With DLPNO-CCSD(T)/CBS//B3LYP-D4 plus ωB97M-V/SMD solvation, we obtain for Si-N bond breaking by 2 HF (aqueous, Si3N4 cluster model Si(NH2)(OH)2-NH2) (3 further explicit waters, etchant at 1 mol/L, its parts already together, associative path) (remark: this method missed its lab check) a Gibbs energy of the third intermediate relative to the separated reactants (adduct, 25 °C) of -120.5 kJ/mol, a Gibbs energy of the fourth transition state relative to the separated reactants (Si-N breaks, 25 °C) of -80.1 kJ/mol and a Gibbs energy of the product complex relative to the separated reactants (25 °C) of -124.4 kJ/mol.